Simulation summary

binary-encounter-Bethe (BEB) theory on Hartree-Fock orbitals with an ωB97M-V threshold run on gaseous CdF, name: cadmium monofluoride (remark: not checked against measurements) finished: total electron impact ionisation cross-section at 10 eV = 0.123 Å², total electron impact ionisation cross-section at 12 eV = 0.362 Å², total electron impact ionisation cross-section at 15 eV = 0.749 Å², total electron impact ionisation cross-section at 20 eV = 1.56 Å², total electron impact ionisation cross-section at 30 eV = 3.01 Å², total electron impact ionisation cross-section at 50 eV = 4.47 Å²
binary-encounter-Bethe (BEB) theory on Hartree-Fock orbitals with an ωB97M-V threshold run on gaseous NiF(dmap), name: (1-dimethylamino-2-propoxo)fluoronickel (remark: not checked against measurements; its ionization threshold is unsure; Hartree-Fock's electronic state may differ from DFT's) finished: total electron impact ionisation cross-section at 10 eV = 0.120 Å², total electron impact ionisation cross-section at 12 eV = 0.418 Å², total electron impact ionisation cross-section at 15 eV = 1.36 Å², total electron impact ionisation cross-section at 20 eV = 4.64 Å², total electron impact ionisation cross-section at 30 eV = 10.4 Å², total electron impact ionisation cross-section at 50 eV = 16.2 Å²
binary-encounter-Bethe (BEB) theory on Hartree-Fock orbitals with an ωB97M-V threshold run on gaseous BeBr, name: beryllium monobromide (remark: not checked against measurements) finished: total electron impact ionisation cross-section at 10 eV = 0.240 Å², total electron impact ionisation cross-section at 12 eV = 0.616 Å², total electron impact ionisation cross-section at 15 eV = 1.80 Å², total electron impact ionisation cross-section at 20 eV = 3.50 Å², total electron impact ionisation cross-section at 30 eV = 5.28 Å², total electron impact ionisation cross-section at 50 eV = 6.29 Å²
binary-encounter-Bethe (BEB) theory on Hartree-Fock orbitals with an ωB97M-V threshold run on gaseous Ru(allyl)I(CO)3, name: (allyl)tricarbonyliodoruthenium (remark: not checked against measurements; Hartree-Fock's electronic state may differ from DFT's) finished: total electron impact ionisation cross-section at 10 eV = 1.12 Å², total electron impact ionisation cross-section at 12 eV = 2.82 Å², total electron impact ionisation cross-section at 15 eV = 5.51 Å², total electron impact ionisation cross-section at 20 eV = 9.84 Å², total electron impact ionisation cross-section at 30 eV = 17.0 Å², total electron impact ionisation cross-section at 50 eV = 23.0 Å²
binary-encounter-Bethe (BEB) theory on Hartree-Fock orbitals with an ωB97M-V threshold run on gaseous SiBr2I2, name: dibromodiiodosilane (remark: not checked against measurements) finished: total electron impact ionisation cross-section at 10 eV = 0.0736 Å², total electron impact ionisation cross-section at 12 eV = 1.17 Å², total electron impact ionisation cross-section at 15 eV = 4.61 Å², total electron impact ionisation cross-section at 20 eV = 10.0 Å², total electron impact ionisation cross-section at 30 eV = 16.1 Å², total electron impact ionisation cross-section at 50 eV = 19.9 Å²
binary-encounter-Bethe (BEB) theory on Hartree-Fock orbitals with an ωB97M-V threshold run on gaseous GeH2(NH2)2, name: diaminogermane (remark: not checked against measurements) finished: total electron impact ionisation cross-section at 10 eV = 0.0803 Å², total electron impact ionisation cross-section at 12 eV = 0.617 Å², total electron impact ionisation cross-section at 15 eV = 1.62 Å², total electron impact ionisation cross-section at 20 eV = 3.63 Å², total electron impact ionisation cross-section at 30 eV = 6.61 Å², total electron impact ionisation cross-section at 50 eV = 8.96 Å²
binary-encounter-Bethe (BEB) theory on Hartree-Fock orbitals with an ωB97M-V threshold run on gaseous MoOCl(OEt), name: chloro(ethoxo)oxomolybdenum (remark: not checked against measurements; Hartree-Fock's electronic state may differ from DFT's) finished: total electron impact ionisation cross-section at 10 eV = 0.0945 Å², total electron impact ionisation cross-section at 12 eV = 0.265 Å², total electron impact ionisation cross-section at 15 eV = 1.32 Å², total electron impact ionisation cross-section at 20 eV = 4.38 Å², total electron impact ionisation cross-section at 30 eV = 9.10 Å², total electron impact ionisation cross-section at 50 eV = 13.3 Å²
binary-encounter-Bethe (BEB) theory on Hartree-Fock orbitals with an ωB97M-V threshold run on gaseous ZrF2Cl, name: chlorodifluorozirconium (remark: not checked against measurements; Hartree-Fock's electronic state may differ from DFT's) finished: total electron impact ionisation cross-section at 10 eV = 0.206 Å², total electron impact ionisation cross-section at 12 eV = 0.416 Å², total electron impact ionisation cross-section at 15 eV = 1.07 Å², total electron impact ionisation cross-section at 20 eV = 2.70 Å², total electron impact ionisation cross-section at 30 eV = 5.34 Å², total electron impact ionisation cross-section at 50 eV = 7.69 Å²
binary-encounter-Bethe (BEB) theory on Hartree-Fock orbitals with an ωB97M-V threshold run on gaseous GaMe2(dmae), name: (2-dimethylaminoethoxo)dimethylgallium (remark: not checked against measurements) finished: total electron impact ionisation cross-section at 10 eV = 0.268 Å², total electron impact ionisation cross-section at 12 eV = 0.803 Å², total electron impact ionisation cross-section at 15 eV = 2.36 Å², total electron impact ionisation cross-section at 20 eV = 6.89 Å², total electron impact ionisation cross-section at 30 eV = 14.0 Å², total electron impact ionisation cross-section at 50 eV = 20.5 Å²
binary-encounter-Bethe (BEB) theory on Hartree-Fock orbitals with an ωB97M-V threshold run on gaseous AsHEt, name: ethylhydridoarsenic (remark: not checked against measurements) finished: total electron impact ionisation cross-section at 10 eV = 0.259 Å², total electron impact ionisation cross-section at 12 eV = 0.870 Å², total electron impact ionisation cross-section at 15 eV = 2.12 Å², total electron impact ionisation cross-section at 20 eV = 4.41 Å², total electron impact ionisation cross-section at 30 eV = 7.55 Å², total electron impact ionisation cross-section at 50 eV = 9.80 Å²
binary-encounter-Bethe (BEB) theory on Hartree-Fock orbitals with an ωB97M-V threshold run on gaseous CFI3, name: fluorotriiodomethane (remark: not checked against measurements) finished: total electron impact ionisation cross-section at 10 eV = 0.156 Å², total electron impact ionisation cross-section at 12 eV = 1.63 Å², total electron impact ionisation cross-section at 15 eV = 4.69 Å², total electron impact ionisation cross-section at 20 eV = 8.81 Å², total electron impact ionisation cross-section at 30 eV = 13.7 Å², total electron impact ionisation cross-section at 50 eV = 16.9 Å²
binary-encounter-Bethe (BEB) theory on Hartree-Fock orbitals with an ωB97M-V threshold run on gaseous SiHClBr, name: bromochlorosilyl radical (remark: not checked against measurements) finished: total electron impact ionisation cross-section at 10 eV = 0.171 Å², total electron impact ionisation cross-section at 12 eV = 0.460 Å², total electron impact ionisation cross-section at 15 eV = 1.79 Å², total electron impact ionisation cross-section at 20 eV = 4.48 Å², total electron impact ionisation cross-section at 30 eV = 7.84 Å², total electron impact ionisation cross-section at 50 eV = 10.2 Å²
binary-encounter-Bethe (BEB) theory on Hartree-Fock orbitals with an ωB97M-V threshold run on gaseous ZnMe2(thf), name: dimethyl(tetrahydrofuran)zinc (remark: not checked against measurements) finished: total electron impact ionisation cross-section at 10 eV = 0.215 Å², total electron impact ionisation cross-section at 12 eV = 0.702 Å², total electron impact ionisation cross-section at 15 eV = 2.29 Å², total electron impact ionisation cross-section at 20 eV = 6.34 Å², total electron impact ionisation cross-section at 30 eV = 12.7 Å², total electron impact ionisation cross-section at 50 eV = 18.4 Å²
binary-encounter-Bethe (BEB) theory on Hartree-Fock orbitals with an ωB97M-V threshold run on gaseous isoprene, name: 2-methyl-1,3-butadiene (remark: not checked against measurements) finished: total electron impact ionisation cross-section at 10 eV = 0.247 Å², total electron impact ionisation cross-section at 12 eV = 0.695 Å², total electron impact ionisation cross-section at 15 eV = 1.70 Å², total electron impact ionisation cross-section at 20 eV = 4.19 Å², total electron impact ionisation cross-section at 30 eV = 8.07 Å², total electron impact ionisation cross-section at 50 eV = 11.4 Å²
binary-encounter-Bethe (BEB) theory on Hartree-Fock orbitals with an ωB97M-V threshold run on gaseous HOI, name: hypoiodous acid (remark: not checked against measurements) finished: total electron impact ionisation cross-section at 10 eV = 0.0431 Å², total electron impact ionisation cross-section at 12 eV = 0.655 Å², total electron impact ionisation cross-section at 15 eV = 1.62 Å², total electron impact ionisation cross-section at 20 eV = 3.16 Å², total electron impact ionisation cross-section at 30 eV = 5.13 Å², total electron impact ionisation cross-section at 50 eV = 6.54 Å²
binary-encounter-Bethe (BEB) theory on Hartree-Fock orbitals with an ωB97M-V threshold run on gaseous Si(nPr)(OMe), name: methoxo(propyl)silicon (remark: not checked against measurements) finished: total electron impact ionisation cross-section at 10 eV = 0.539 Å², total electron impact ionisation cross-section at 12 eV = 1.07 Å², total electron impact ionisation cross-section at 15 eV = 2.48 Å², total electron impact ionisation cross-section at 20 eV = 5.81 Å², total electron impact ionisation cross-section at 30 eV = 10.8 Å², total electron impact ionisation cross-section at 50 eV = 14.9 Å²
binary-encounter-Bethe (BEB) theory on Hartree-Fock orbitals with an ωB97M-V threshold run on gaseous GeH2(C2H4), name: (ethylene)dihydridogermanium (remark: not checked against measurements) finished: total electron impact ionisation cross-section at 10 eV = 0.564 Å², total electron impact ionisation cross-section at 12 eV = 1.29 Å², total electron impact ionisation cross-section at 15 eV = 2.75 Å², total electron impact ionisation cross-section at 20 eV = 4.93 Å², total electron impact ionisation cross-section at 30 eV = 7.91 Å², total electron impact ionisation cross-section at 50 eV = 9.87 Å²
binary-encounter-Bethe (BEB) theory on Hartree-Fock orbitals with an ωB97M-V threshold run on gaseous SiHBrI, name: bromoiodosilyl radical (remark: not checked against measurements) finished: total electron impact ionisation cross-section at 10 eV = 0.253 Å², total electron impact ionisation cross-section at 12 eV = 1.06 Å², total electron impact ionisation cross-section at 15 eV = 3.27 Å², total electron impact ionisation cross-section at 20 eV = 6.59 Å², total electron impact ionisation cross-section at 30 eV = 10.4 Å², total electron impact ionisation cross-section at 50 eV = 12.6 Å²
binary-encounter-Bethe (BEB) theory on Hartree-Fock orbitals with an ωB97M-V threshold run on gaseous Ti(iPr)(OMe)3, name: isopropyltrimethoxotitanium (remark: not checked against measurements; Hartree-Fock's electronic state may differ from DFT's) finished: total electron impact ionisation cross-section at 10 eV = 0.316 Å², total electron impact ionisation cross-section at 12 eV = 0.663 Å², total electron impact ionisation cross-section at 15 eV = 2.54 Å², total electron impact ionisation cross-section at 20 eV = 7.29 Å², total electron impact ionisation cross-section at 30 eV = 15.1 Å², total electron impact ionisation cross-section at 50 eV = 22.1 Å²
binary-encounter-Bethe (BEB) theory on Hartree-Fock orbitals with an ωB97M-V threshold run on gaseous TeH(NHMe), name: hydrido(methylamido)tellurium (remark: not checked against measurements) finished: total electron impact ionisation cross-section at 10 eV = 0.480 Å², total electron impact ionisation cross-section at 12 eV = 1.27 Å², total electron impact ionisation cross-section at 15 eV = 2.70 Å², total electron impact ionisation cross-section at 20 eV = 5.05 Å², total electron impact ionisation cross-section at 30 eV = 8.16 Å², total electron impact ionisation cross-section at 50 eV = 10.3 Å²
binary-encounter-Bethe (BEB) theory on Hartree-Fock orbitals with an ωB97M-V threshold run on gaseous MoH4, name: molybdenum tetrahydride (remark: not checked against measurements; Hartree-Fock's electronic state may differ from DFT's) finished: total electron impact ionisation cross-section at 10 eV = 0.0630 Å², total electron impact ionisation cross-section at 12 eV = 0.283 Å², total electron impact ionisation cross-section at 15 eV = 1.42 Å², total electron impact ionisation cross-section at 20 eV = 3.38 Å², total electron impact ionisation cross-section at 30 eV = 5.62 Å², total electron impact ionisation cross-section at 50 eV = 6.98 Å²
binary-encounter-Bethe (BEB) theory on Hartree-Fock orbitals with an ωB97M-V threshold run on gaseous IrH(PF3)4, name: hydridotetrakis(trifluorophosphine)iridium (remark: not checked against measurements; Hartree-Fock's electronic state may differ from DFT's) finished: total electron impact ionisation cross-section at 10 eV = 0.132 Å², total electron impact ionisation cross-section at 12 eV = 0.640 Å², total electron impact ionisation cross-section at 15 eV = 1.62 Å², total electron impact ionisation cross-section at 20 eV = 3.84 Å², total electron impact ionisation cross-section at 30 eV = 10.9 Å², total electron impact ionisation cross-section at 50 eV = 19.1 Å²
binary-encounter-Bethe (BEB) theory on Hartree-Fock orbitals with an ωB97M-V threshold run on gaseous Ta(SiCl3)Cl4, name: tetrachloro(trichlorosilyl)tantalum (remark: not checked against measurements; Hartree-Fock's electronic state may differ from DFT's) finished: total electron impact ionisation cross-section at 10 eV = 0.0543 Å², total electron impact ionisation cross-section at 12 eV = 0.387 Å², total electron impact ionisation cross-section at 15 eV = 2.28 Å², total electron impact ionisation cross-section at 20 eV = 8.78 Å², total electron impact ionisation cross-section at 30 eV = 17.7 Å², total electron impact ionisation cross-section at 50 eV = 24.9 Å²
binary-encounter-Bethe (BEB) theory on Hartree-Fock orbitals with an ωB97M-V threshold run on gaseous AlMe2(NSi2H6), name: (disilylamido)dimethylaluminium (remark: not checked against measurements) finished: total electron impact ionisation cross-section at 10 eV = 0.0597 Å², total electron impact ionisation cross-section at 12 eV = 0.485 Å², total electron impact ionisation cross-section at 15 eV = 2.31 Å², total electron impact ionisation cross-section at 20 eV = 6.98 Å², total electron impact ionisation cross-section at 30 eV = 13.4 Å², total electron impact ionisation cross-section at 50 eV = 18.0 Å²